Simulation summary

| Compound | Space group | Functional | Mass per unit volume [g cm⁻³] | Energy relative to the most stable decomposition products [meV per atom] | Cohesive energy of the solid [eV per atom] |
|---|---|---|---|---|---|
| K2Cu(SO4)2·2H2O | P21/c | r2SCAN+rVV10 | 2.82 | 11 | 4.15 |